* 4H-SiC (P63mc), Ta on C's site, 4H polytype, quasi-cubic (k) C site, charge +3, Ta relaxed off the site, like an interstitial beside a vacancy: DFT-r2SCAN Ta–Si distance (4th nearest Si among the neighbors of Ta and of its original site) 3.13 angstrom, Ta–Si bond-stretching force constant (4th closest Si atom among the neighbours of Ta and of its original site) 0.0 eV/Å²